compound & space group & system & functional & remark & result \\
\hline
GeO₄Zr & Cmmm, No. 65 & - & LDA & - & lowest ω_opt(Γ) (< 0 if imaginary) 118.3 cm-1; mean high-frequency relative permittivity 4.879; n_∞ (orientational average) 2.209 \\
AlLa₂Si & Amm2, No. 38 & - & r2SCAN & - & ΔH_f -0.66 eV/atom \\
MoPdSe₄ & P2₁/c, No. 14 & - & HSE06 & doubtful: the cell and its end members may not have kept one structure & formation energy referenced to the Pbca phases of PdSe₂ and MoSe₂ 35.23 meV per atom \\
CGe₃Si₂ & P3m1, No. 156 & - & LDA & - & electronic density of states near the Fermi level (within about 0.2 eV) 0.090 states/eV per atom \\
MgHg2MnTe4 & P-4m2 & - & HISS & not the ground state; without LO-TO splitting & highest optical phonon frequency at Γ 271 cm-1 \\
MnPd₅ & Cmmm, No. 65 & - & PBEsol & - & isotropic aggregate V_P 4.946 km/s; isotropic aggregate V_S 2.428 km/s; θ_D^el 333.8 K \\
Mg3RhCd2 & P4/mmm & - & HSE06 & - & computed band gap 0.00 eV \\
CoSe₂V₆ & P6̄2m, No. 189 & on the lattice of Ti6CoSe2 & SCAN & doubtful & electronic density of states near the Fermi level (within about 0.2 eV) 0.782 states/eV per atom; spin polarisation of the electronic states near the Fermi level -4.49 %; maximum spin magnetic moment on a single atom 1.840 μ_B \\
AlCuIrPd & F4̄3m, No. 216 & +1% uniaxial strain along [110], other dimensions held & r2SCAN & - & average nearest-neighbor distance 2.586 angstrom; minimum first-shell coordination distance d_min of Cu 2.588 angstrom; maximum distance from Cu to its first-shell neighbors 2.603 angstrom \\
Mo₂SSe₇W₂ & Cm, No. 8 & -1% uniaxial strain along [001] & PET-MAD-S 1.6+D3(BJ) (machine-learned potential) & without LO-TO splitting & highest optical phonon frequency at Γ 400 cm-1 \\
B₂GaInN₄ & R3m, No. 160 & - & PBEsol & without LO-TO splitting & highest optical phonon frequency at Γ 1170 cm-1 \\
TaRuN2 & Pmm2 & - & PBEsol & - & lowest ω_opt(Γ) (< 0 if imaginary) 35.49 cm-1 \\